TiAl [Pmm2] | DFT (PBE) | formation enthalpy -0.23 eV/atom [measured: TiAl (γ, P4/mmm): formation enthalpy = -75.32 kJ/mol (300 K)]
Pt5V4Nb6 [P4_2/mnm] | DFT (PBE) | formation enthalpy -0.44 eV/atom
Nb2GeC (niobium germanium carbide) [P3m1] | SevenNet-l3i5 (machine-learned potential) | formation enthalpy 0.02 eV/atom
rock-salt LaAs [Fm-3m] | DFT (r2SCAN) | formation enthalpy -1.85 eV/atom [measured: formation enthalpy = -73 kcal/mol (NaCl structure)]
Hf2S2SeTe [P3m1] | DFT (PBE) (remark: doubtful: it includes the strain energy of another functional's geometry) | formation enthalpy -1.19 eV/atom
IrAl3 [R-3m] | LAK (remark: doubtful: it includes the strain energy of another functional's geometry) | formation enthalpy -0.39 eV/atom
MoWP2Br2 [P-6m2] | PBE+D3(BJ) | formation enthalpy -0.02 eV/atom
Ga5NP4 [R3m] | LAK (remark: doubtful: it includes the strain energy of another functional's geometry) | formation enthalpy -0.44 eV/atom
TaSiC2 [P3m1], ordered, space group P3m1, 38% unlike pairs | RPBE (remark: doubtful: it includes the strain energy of another functional's geometry) | formation enthalpy 0.03 eV/atom
Hf4ZrN5 [Immm] | DFT (PBEsol) | formation enthalpy -1.98 eV/atom
CuNi3 [Cmmm] | DFT (r2SCAN) (remark: doubtful: it includes the strain energy of another functional's geometry) | formation enthalpy 0.04 eV/atom
L10-ordered MnGa | DFT-LDA (remark: not the ground state; doubtful: it includes the strain energy of another functional's geometry) | formation enthalpy 0.10 eV/atom
GeSb2Se2Te2 [R-3m] | SevenNet-l3i5 (machine-learned potential) | formation enthalpy -0.02 eV/atom
hexagonal cadmium(II) selenide | PBE+D3(BJ) | formation enthalpy -0.55 eV/atom [measured: formation enthalpy = -0.705 eV/atom (α (hexagonal), 298 K)]
NaKSi7 [P3m1] | DFT (PBE) | formation enthalpy 0.23 eV/atom
Sn3Ge5 [Pmm2] | LAK (remark: doubtful: it includes the strain energy of another functional's geometry) | formation enthalpy 0.09 eV/atom
V4C3N [Pm-3m] | DFT (r2SCAN) (remark: doubtful: it includes the strain energy of another functional's geometry) | formation enthalpy -0.72 eV/atom
zinc-blende boron monophosphide | DFT (PBE) | formation enthalpy -0.42 eV/atom [measured: formation enthalpy = -29 kcal/mol (cubic, 295 K, from violet phosphorus)]
BiSb3SeTe5 [Cm] | DFT-LDA (remark: doubtful: it includes the strain energy of another functional's geometry) | formation enthalpy -0.12 eV/atom
Zn3Hg2CdSe6 [Cm] | PBE+D3 | formation enthalpy -0.48 eV/atom
B2NP [P-6m2] | PBE+D3 | formation enthalpy 0.13 eV/atom
half-Heusler BiMgLi | vdW-DF-cx | formation enthalpy -0.43 eV/atom
ZnMgO2 [Pmn2_1] | MACE-MPA-0+D3(BJ) (machine-learned potential) | formation enthalpy -2.21 eV/atom
Y7AlN8 [Cm] | DFT-LDA (remark: doubtful: it includes the strain energy of another functional's geometry) | formation enthalpy -1.88 eV/atom